Computed values

* Ba3PtO4 (space group I4/mmm), Fe replacing Pt (Fe_{Pt}), site fraction 1/4: DFT-PBEsol total magnetization of the cell 2.001 μB, largest local magnetic moment (spin contribution) 1.970 μB
* δ-LiAlO2, Zn replacing Al (Zn_{Al}), site fraction 1/10: mBJ total magnetization of the cell 1 μB, largest local magnetic moment (spin contribution) 0.260 μB
* Ta2S, vanadium replacing Ta (13-fold site) in a sheet, 12.5% V doping: DFT (r2SCAN) (remark: doubtful: the moment doesn't fit the electron count, so bands are partly filled on this k-mesh) total magnetization of the cell 1.52 μB, largest local magnetic moment (spin contribution) 1.494 μB
* ZrGe2N4 (space group R3m), Fe replacing Ge (Fe_{Ge}) (3-fold site), site fraction 1/8: DFT (r2SCAN) total magnetization of the cell 4.002 μB, largest local magnetic moment (spin contribution) 3.402 μB